- InGaZnO4 (amorphous, quench rate = 270 K/ps), Ga atom (bonded to 4 O; 3.24 Å from the defect) at an O vacancy (charge 0; the missing O was bonded to 2 In and 1 Zn; nearest metals Zn at 1.7 Å, In at 1.8 Å, In at 2.3 Å, Ga at 3.2 Å and Ga at 3.2 Å): HSE06 on r²SCAN geometries (remark: such values missed their lab check; a learned potential made the glass) ⁷¹Ga QCC (C_Q) 22.7 MHz